{"formula": "Ti3MoAl2", "sg": "No. 164", "case": "-0.75% uniaxial strain along [0001]", "xc": "PET-OMAD-S (machine-learned potential)", "average volume per atom [Å³/atom]": 15.5}
{"formula": "NaAuC2", "sg": "No. 123", "case": "-1% biaxial strain in the (001) plane", "xc": "PET-MAD-S 1.6 (machine-learned potential)", "elastic strain energy [meV/atom]": 0.766, "mean in-plane normal stress in the tension-positive convention [GPa]": -0.689}